compound	system	theory	remark	thermochemical threshold at 0 K [eV]
gas-phase dissociative electron attachment e⁻ + MoO(OMe) → MoO⁻ + OCH3	-	ωB97M-V//ωB97X-D3(BJ)	not checked against measurements; a ground state's spin is unsure	3.27
gas-phase dissociative ionization e⁻ + Me2O → CH2OMe + H⁺ + 2 e⁻	parent molecule: dimethyl ether	PBE0-D3(BJ)//ωB97X-D3(BJ)	-	17.55
electron-induced dipolar dissociation of gaseous NbOCl into O⁻ and NbCl⁺	-	PBE0-D3(BJ)//ωB97X-D3(BJ)	not checked against measurements	13.18
gas-phase dissociative electron attachment e⁻ + ZrCl(OMe)2 → ZrCl(OMe)⁻ + OCH3	-	PBE0-D3(BJ)//ωB97X-D3(BJ)	not checked against measurements	4.14
the gas-phase ion-pair formation e⁻ + SbMe2 → SbMe⁺ + CH3⁻ + e⁻	-	PBE0-D3(BJ)//ωB97X-D3(BJ)	not checked against measurements	10.30
gas-phase dissociative electron attachment e⁻ + LaCp → La + Cp⁻	-	B2GP-PLYP-D3(BJ)//ωB97X-D3(BJ)	not checked against measurements; a ground state's spin is unsure; spin-contaminated; an atom's spin-orbit lowering may be too small	2.45
gas-phase dissociative electron attachment e⁻ + IrCp(C2Me2)(CO) → IrCp(C2Me2)⁻ + CO	C2Me2: 2-butyne	ωB97M-V//ωB97X-D3(BJ)	not checked against measurements; far from the other functionals	0.98
the gas-phase ion-pair formation e⁻ + CHClI2 → CClI2⁺ + H⁻ + e⁻	-	B2GP-PLYP-D3(BJ)//ωB97X-D3(BJ)	not checked against measurements	10.82